Relaxed structures from a DFT study of these cases:
- a Si dangling bond (backed by two Si and one O) with added Cl near the interface of HfO2/SiO2 on Si(001)
- a Si dangling bond (backed by two Si and one O) near the interface of HfO2/SiO2 on Si(001)

They can include metastable forms and reference structures, such as a clean host or a free molecule. Learned potentials proposed many of the starting structures, and made any amorphous part.

A periodic cell (ClH3Hf33O130Si122), relaxed in r2SCAN:
289
Lattice="10.8885 0 0 0 10.8885 0 1.0762 -0.3654 37.9438" pbc="T T T"
O 2.96 8.205 0.006
O 2.868 2.727 0.121
O 8.312 8.116 0.18
Si 9.457 9.268 0.249
Si 4.039 3.859 0.272
Si 1.598 1.739 0.385
Si 1.942 6.985 0.387
Si 4.073 9.309 0.415
Si 7.21 6.96 0.472
Si 7.535 1.818 0.555
Si 9.203 3.588 0.6
Si 0.216 8.131 1.542
Si 2.834 0.046 1.563
Si 5.682 2.78 1.631
Si 8.48 0.019 1.697
Si 3.017 5.435 1.723
Si 5.637 8.163 1.732
Si 0.113 2.752 1.843
Si 8.312 5.383 1.789
Si 4.277 1.367 2.946
Si 9.773 6.788 3.003
Si 1.539 9.518 2.967
Si 7.03 9.565 3.026
Si 1.561 4.135 3.076
Si 6.929 4.096 3.145
Si 4.335 6.785 3.12
Si 9.787 1.283 3.179
Si 5.627 0.018 4.366
Si 2.934 2.716 4.366
Si 8.354 2.698 4.426
Si 0.213 5.479 4.434
Si 2.913 8.182 4.372
Si 8.394 8.162 4.364
Si 5.645 5.453 4.525
Si 0.266 10.824 4.472
Si 1.609 1.357 5.779
Si 6.983 1.354 5.766
Si 4.253 4.066 5.792
Si 9.733 4.082 5.768
Si 1.569 6.837 5.772
Si 7.053 6.828 5.798
Si 4.285 9.535 5.751
Si 9.739 9.491 5.781
Si 8.365 -0.01 7.101
Si 0.216 2.718 7.122
Si 5.64 2.719 7.13
Si 2.912 5.462 7.123
Si 5.66 8.184 7.13
Si 2.953 0.007 7.153
Si 8.392 5.442 7.155
Si 0.205 8.151 7.154
Si 4.316 1.37 8.517
Si 9.718 1.353 8.469
Si 1.563 4.106 8.484
Si 7 4.074 8.492
Si 4.294 6.8 8.485
Si 9.745 6.799 8.53
Si 1.57 9.519 8.493
Si 7.03 9.539 8.495
Si 11.058 -0.029 9.825
Si 8.349 2.7 9.847
Si 2.957 2.777 9.831
Si 5.697 0.017 9.863
Si 5.65 5.438 9.857
Si 11.099 5.435 9.879
Si 2.951 8.171 9.852
Si 8.369 8.17 9.873
Si 1.564 1.373 11.07
Si 9.685 4.077 11.193
Si 1.586 6.813 11.216
Si 6.99 6.809 11.221
Si 4.355 9.529 11.194
Si 7.029 1.352 11.284
Si 4.319 4.098 11.27
Si 9.707 9.53 11.264
Si 2.969 0.08 12.402
Si 11.063 2.65 12.431
Si 2.967 5.509 12.604
Si 8.341 5.455 12.576
Si 5.681 8.177 12.63
Si 11.112 8.168 12.579
Si 8.332 -0.044 12.695
Si 5.68 2.723 12.657
Si 1.531 4.035 13.71
Si 1.67 9.602 13.749
Si 4.281 1.307 13.933
Si 9.788 1.319 13.928
Si 9.735 6.81 13.934
Si 7.014 4.115 14.033
Si 4.254 6.915 14.048
Si 7.003 9.477 14.156
Si 2.626 2.514 15.069
Si 10.941 5.178 15.075
Si 0.561 0.181 15.169
Si 8.732 2.962 15.192
Si 3.28 8.77 15.227
Si 5.096 10.396 15.244
Si 5.85 5.763 15.314
Si 8.243 7.843 15.463
O 1.571 1.387 15.615
O 9.848 4.078 15.681
O 7.063 6.76 15.769
H 0.846 5.805 16.156
O 3.056 3.336 16.404
O 8.183 2.183 16.521
H 5.372 -0.059 16.645
O 11.2 10.246 16.57
O 5.103 5.418 16.721
O 2.493 8.651 16.694
O 8.914 8.103 16.949
Si 1.286 9.362 17.544
O 6.48 3.567 17.875
Si 7.859 2.727 18.012
Si 2.591 3.387 17.954
O 10.029 5.918 17.982
O 1.068 3.984 18.076
Si 5.313 4.658 18.123
Si 9.787 7.509 18.193
O 11.227 8.246 18.23
O 9.225 3.479 18.505
O 2.68 1.901 18.559
O 3.828 4.213 18.637
Si 10.502 4.504 18.645
O 1.965 10.265 18.702
O 7.435 1.524 18.977
O 5.947 5.583 19.291
Si 2.071 0.771 19.525
O 9.005 7.751 19.624
O 0.57 1.296 19.888
O 6.668 10.089 19.984
O 10.728 4.763 20.214
Si 7.533 0.564 20.259
O 9.131 0.279 20.432
Si 6.39 5.205 20.806
O 2.937 0.602 20.873
Si 10.392 1.054 21.052
O 7.835 4.549 21.076
Si 9.202 8.009 21.218
Hf 6.001 8.819 21.316
O 5.288 4.173 21.437
O 6.387 6.68 21.504
O 10.373 8.973 21.575
O 7.083 1.227 21.652
O 3.257 5.777 21.66
Hf 9.723 4.485 21.825
O 10.035 2.439 21.895
O 4.147 8.252 21.87
O 7.864 8.59 22.049
O 9.328 6.6 22.074
O 1.551 7.714 22.148
O 2.854 3.163 22.167
Si 3.893 4.385 22.191
O 11.043 0.3 22.334
Si 3.016 7.205 22.364
O 5.394 10.299 22.578
Hf 3.153 1.055 22.787
O 11.296 4.834 23.141
Hf 0.695 9.254 23.118
Hf 7.588 6.659 23.328
O 2.586 9.975 23.285
Hf 6.582 0.869 23.539
O 4.908 1.98 23.582
O 1.593 1.833 23.73
O 3.843 4.622 23.848
O 6.474 5.032 23.814
O 8.864 4.887 23.945
Hf 10.438 1.56 23.956
O 8.412 2.004 24.004
O 3.351 7.23 24.04
O 5.883 7.64 24.029
Hf 4.44 9.216 24.125
Hf 1.849 3.848 24.169
Hf 10.433 6.054 24.729
O 11.465 7.85 24.655
O 10.638 10.622 24.73
O 8.733 7.476 24.782
O 6.221 10.168 24.895
Hf 7.506 3.629 25.007
Hf 5.044 5.947 24.978
O 3.718 0.359 25.053
O 11.003 3.094 25.254
O 6.585 1.694 25.545
O 1.384 5.502 25.461
Hf 4.546 2.222 25.718
O 2.72 3.032 25.895
O 5.591 4.035 25.925
Hf 2.159 7.339 26.004
O 3.719 8.794 26.026
O 6.702 6.297 26.317
O 3.763 6.047 26.5
O 8.604 9.794 26.518
O 9.794 6.019 26.602
Hf 6.819 -0.224 26.76
O 1.459 0.797 26.845
Hf 8.301 7.611 26.779
Hf 10.524 10.441 26.785
O 8 3.783 26.898
O 1.285 9.143 26.862
Hf 3.024 10.495 26.9
O 9.928 1.474 27.028
Hf 0.944 2.737 27.153
O 4.695 0.911 27.348
O 6.5 8.838 27.56
Hf 6.514 4.941 27.886
O 9.979 7.972 28.01
O 1.945 6.925 28.062
O 7.271 1.156 28.189
O 10.395 3.938 28.194
O 2.247 3.817 28.311
Hf 8.881 2.521 28.369
O 4.909 3.691 28.45
Hf 3.384 5.497 28.484
O 8.029 6.198 28.54
Hf 9.962 5.881 28.743
O 5.229 6.413 28.842
O 2.781 9.737 28.86
O 10.626 10.358 28.869
Hf 0.841 8.537 28.97
Hf 5.602 1.902 29.201
O 0.935 1.892 29.338
O 7.305 3.497 29.395
Hf 5.769 8.351 29.394
O 5.412 10.507 29.656
O 3.734 1.528 29.892
O 11.073 6.967 30.107
Hf 2.366 2.997 30.191
O 9.289 1.912 30.264
O 2.911 5.145 30.371
O 7.385 8.228 30.371
Hf 3.608 10.381 30.519
Hf 10.908 0.518 30.576
O 9.543 4.7 30.722
O 4.413 8.497 30.899
O 0.937 9.39 30.878
O 5.856 2.532 31.231
Hf 7.935 3.277 31.384
O 1.952 0.884 31.598
O 1.062 3.72 31.636
Si 10.586 4.539 31.937
Si 7.717 8.431 31.939
O 3.508 3.411 32.058
O 7.075 4.96 32.061
Hf 11.173 7.9 32.134
O 9.181 7.872 32.197
O 9.889 0.118 32.264
O 2.403 7.247 32.263
O 7.469 9.98 32.31
Hf 2.523 5.218 32.447
Si 4.836 2.63 32.505
O 7.817 1.737 32.611
O 11.245 5.847 32.605
O 3.215 9.866 32.703
O 6.51 7.617 32.76
Si 8.417 0.277 32.91
O 4.265 1.148 32.88
O 4.727 5.975 32.94
Si 2.752 0.506 32.987
O 9.768 3.628 33.041
Hf 4.059 7.984 32.981
Si 6.378 5.964 33.084
O 5.44 3.354 33.836
O 11.198 8.742 33.929
O 1.924 0.811 34.303
O 2.427 5.207 34.41
O 8.279 0.109 34.534
O 7.188 5.848 34.496
Si 9.996 3.48 34.701
O 3.401 7.617 34.827
O 11.517 2.922 35.05
O 8.796 2.562 35.225
O 9.245 7.497 35.235
O 3.494 2.564 35.32
O 9.657 4.955 35.255
Si 1.96 1.991 35.425
Si 5.12 2.837 35.365
Si 2.422 6.452 35.439
Si 10.748 8.156 35.355
Si 7.832 1.29 35.542
O 6.226 1.634 35.513
Si 8.486 6.081 35.456
O 11.806 6.989 35.724
O 5.426 3.841 36.617
O 10.806 9.232 36.603
Cl 6.008 9.489 36.561
O 1.854 1.298 36.888
O 2.828 5.862 36.904
O 8.216 0.842 37.035
O 7.873 5.981 36.959
H 10.755 3.645 37.21

A periodic cell (ClH3Hf33O130Si122), relaxed in HSE06:
289
Lattice="10.8885 0 0 0 10.8885 0 1.0762 -0.3654 37.9438" pbc="T T T"
O 2.951 8.211 0.048
O 2.867 2.711 0.155
O 8.312 8.107 0.213
Si 4.035 3.842 0.292
Si 9.457 9.256 0.268
Si 1.6 1.724 0.407
Si 1.94 6.983 0.401
Si 4.068 9.309 0.447
Si 7.208 6.954 0.49
Si 7.528 1.809 0.581
Si 9.193 3.574 0.634
Si 2.83 0.041 1.593
Si 0.213 8.121 1.56
Si 8.477 0.006 1.711
Si 5.676 2.77 1.654
Si 3.012 5.425 1.732
Si 5.635 8.155 1.749
Si 8.305 5.376 1.809
Si 0.11 2.739 1.859
Si 4.272 1.36 2.967
Si 9.769 6.78 3.016
Si 1.532 9.51 2.984
Si 7.027 9.557 3.04
Si 1.557 4.127 3.085
Si 4.33 6.775 3.129
Si 9.783 1.271 3.19
Si 6.922 4.09 3.16
Si 5.625 0.01 4.376
Si 2.929 2.712 4.377
Si 8.35 2.69 4.431
Si 0.209 5.47 4.441
Si 2.909 8.173 4.379
Si 8.391 8.154 4.373
Si 5.638 5.447 4.536
Si 0.26 10.815 4.484
Si 6.979 1.347 5.771
Si 1.604 1.351 5.784
Si 4.247 4.059 5.799
Si 9.729 4.074 5.771
Si 1.565 6.83 5.775
Si 7.049 6.822 5.803
Si 4.282 9.527 5.755
Si 9.733 9.483 5.788
Si 8.361 -0.016 7.102
Si 0.212 2.712 7.122
Si 5.636 2.712 7.13
Si 2.907 5.457 7.125
Si 5.656 8.178 7.131
Si 2.95 0.001 7.153
Si 8.389 5.434 7.155
Si 0.202 8.143 7.154
Si 9.713 1.348 8.465
Si 4.312 1.365 8.514
Si 1.558 4.101 8.48
Si 6.996 4.068 8.487
Si 4.29 6.795 8.482
Si 9.741 6.793 8.527
Si 1.567 9.513 8.488
Si 7.026 9.535 8.492
Si 11.054 -0.034 9.814
Si 8.346 2.695 9.839
Si 2.953 2.773 9.823
Si 5.646 5.433 9.847
Si 2.948 8.168 9.845
Si 5.694 0.013 9.856
Si 11.097 5.43 9.872
Si 8.365 8.165 9.864
Si 1.56 1.368 11.056
Si 9.682 4.074 11.181
Si 1.583 6.81 11.204
Si 6.985 6.805 11.205
Si 4.353 9.524 11.184
Si 7.025 1.348 11.274
Si 4.314 4.095 11.258
Si 9.704 9.526 11.251
Si 2.967 0.078 12.384
Si 11.059 2.644 12.414
Si 5.675 2.721 12.64
Si 2.967 5.509 12.589
Si 8.337 5.454 12.556
Si 5.68 8.171 12.615
Si 11.109 8.165 12.561
Si 8.329 -0.05 12.679
Si 1.529 4.033 13.685
Si 1.669 9.599 13.727
Si 4.277 1.305 13.913
Si 9.783 1.315 13.909
Si 9.729 6.809 13.911
Si 7.011 4.116 14.007
Si 4.255 6.913 14.034
Si 7.003 9.47 14.135
Si 2.622 2.514 15.045
Si 10.933 5.172 15.043
Si 0.56 0.18 15.142
Si 8.723 2.961 15.165
Si 3.282 8.771 15.2
Si 5.097 10.391 15.213
Si 5.855 5.762 15.296
Si 8.243 7.841 15.446
O 1.565 1.389 15.576
O 9.838 4.077 15.639
O 7.064 6.761 15.743
H 0.829 5.793 16.131
O 3.04 3.332 16.384
O 8.173 2.194 16.498
O 11.21 10.252 16.545
H 5.374 -0.069 16.613
O 5.122 5.405 16.705
O 2.501 8.664 16.671
O 8.914 8.099 16.931
Si 1.295 9.372 17.518
Si 2.583 3.393 17.934
O 6.473 3.551 17.881
Si 7.862 2.728 17.992
O 10.042 5.932 17.976
O 1.067 3.998 18.064
Si 5.314 4.65 18.11
Si 9.796 7.52 18.176
O 11.233 8.258 18.201
O 2.662 1.912 18.547
O 9.221 3.496 18.47
O 3.825 4.214 18.608
Si 10.5 4.512 18.63
O 1.97 10.274 18.679
O 7.465 1.519 18.959
O 5.942 5.572 19.283
Si 2.064 0.776 19.508
O 9.027 7.767 19.611
O 11.45 1.28 19.88
O 6.665 10.097 19.969
Si 7.533 0.566 20.247
O 10.71 4.751 20.201
O 9.126 0.277 20.44
Si 6.38 5.207 20.8
O 2.931 0.617 20.854
Si 10.39 1.051 21.049
O 7.821 4.555 21.084
Si 9.203 8.008 21.209
Hf 5.998 8.82 21.295
O 5.275 4.186 21.436
O 6.374 6.682 21.492
O 7.074 1.23 21.635
O 10.362 8.966 21.602
O 3.25 5.791 21.667
Hf 9.714 4.487 21.818
O 10.035 2.436 21.888
O 4.152 8.259 21.869
O 7.856 8.578 22.026
O 9.319 6.596 22.057
O 1.559 7.734 22.148
O 2.851 3.18 22.171
Si 3.886 4.401 22.195
O 11.041 0.302 22.33
Si 3.019 7.221 22.367
O 5.417 10.285 22.575
Hf 3.138 1.067 22.768
O 11.277 4.831 23.143
Hf 0.7 9.264 23.123
Hf 7.581 6.662 23.316
O 2.597 9.991 23.276
Hf 6.581 0.875 23.524
O 4.892 1.964 23.569
O 1.586 1.848 23.714
O 3.84 4.633 23.848
O 6.471 5.04 23.822
Hf 10.438 1.572 23.945
O 8.856 4.894 23.939
O 8.408 2.014 23.998
O 3.352 7.245 24.039
O 5.883 7.639 24.034
Hf 4.445 9.226 24.124
Hf 1.844 3.859 24.172
Hf 10.426 6.062 24.723
O 11.462 7.859 24.656
O 10.643 10.643 24.731
O 8.727 7.468 24.775
O 6.222 10.183 24.894
Hf 7.5 3.638 25.011
Hf 5.045 5.95 24.986
O 3.715 0.359 25.064
O 11.008 3.092 25.255
O 1.377 5.514 25.448
O 6.576 1.708 25.523
Hf 4.539 2.218 25.703
O 2.716 3.035 25.887
O 5.586 4.038 25.928
Hf 2.157 7.346 26.005
O 3.711 8.803 26.022
O 6.699 6.301 26.326
O 3.756 6.058 26.502
O 8.613 9.797 26.516
O 9.79 6.028 26.599
Hf 6.83 -0.216 26.755
Hf 8.305 7.61 26.777
Hf 10.532 10.457 26.785
O 1.463 0.801 26.856
O 7.988 3.785 26.905
O 1.286 9.151 26.868
Hf 3.025 10.498 26.909
O 9.936 1.485 27.042
Hf 0.943 2.74 27.157
O 4.696 0.928 27.345
O 6.513 8.854 27.567
Hf 6.515 4.95 27.894
O 9.981 7.965 28.013
O 1.943 6.929 28.06
O 7.265 1.17 28.18
O 10.392 3.945 28.195
O 2.248 3.818 28.314
Hf 8.878 2.53 28.374
O 4.914 3.711 28.47
Hf 3.384 5.502 28.486
O 8.032 6.204 28.54
Hf 9.965 5.89 28.74
O 5.223 6.43 28.843
O 2.784 9.74 28.871
O 10.631 10.357 28.866
Hf 0.84 8.541 28.971
Hf 5.601 1.91 29.202
O 0.936 1.899 29.354
O 7.305 3.497 29.405
Hf 5.776 8.366 29.398
O 5.409 10.514 29.65
O 3.738 1.536 29.898
O 11.071 6.971 30.107
Hf 2.369 3.004 30.196
O 9.28 1.904 30.26
O 2.903 5.142 30.37
O 7.385 8.247 30.383
Hf 3.613 10.392 30.526
Hf 10.904 0.518 30.576
O 9.554 4.682 30.749
O 4.428 8.517 30.911
O 0.922 9.389 30.878
O 5.865 2.523 31.243
Hf 7.939 3.275 31.393
O 1.955 0.875 31.602
O 1.079 3.721 31.652
Si 7.728 8.439 31.948
Si 10.601 4.531 31.958
O 3.524 3.422 32.052
O 7.082 4.953 32.085
Hf 11.177 7.898 32.139
O 9.189 7.879 32.195
O 9.896 0.125 32.269
O 2.417 7.25 32.266
O 7.484 9.983 32.332
Si 4.839 2.629 32.51
Hf 2.535 5.223 32.451
O 7.835 1.74 32.622
O 11.261 5.847 32.602
O 3.222 9.872 32.708
O 6.529 7.618 32.768
Si 8.431 0.282 32.924
O 4.258 1.153 32.879
Si 2.751 0.506 32.993
O 4.746 5.988 32.952
Hf 4.069 7.989 32.986
O 9.802 3.627 33.075
Si 6.395 5.97 33.099
O 5.431 3.342 33.85
O 11.193 8.73 33.941
O 1.927 0.814 34.308
O 2.442 5.222 34.413
O 8.296 0.114 34.547
O 7.202 5.856 34.511
Si 10.016 3.476 34.731
O 3.415 7.626 34.832
O 11.534 2.917 35.092
O 8.821 2.551 35.245
O 3.504 2.542 35.343
O 9.659 4.944 35.286
O 9.261 7.483 35.258
Si 1.97 1.975 35.447
Si 5.126 2.82 35.379
Si 2.44 6.462 35.443
Si 10.757 8.149 35.37
O 6.244 1.631 35.515
Si 8.495 6.075 35.478
Si 7.849 1.29 35.557
O 11.826 6.994 35.733
O 5.427 3.813 36.639
O 10.809 9.216 36.624
Cl 5.982 9.5 36.593
O 1.87 1.273 36.904
O 2.844 5.877 36.909
O 7.876 5.982 36.976
O 8.215 0.85 37.054
H 10.735 3.625 37.24
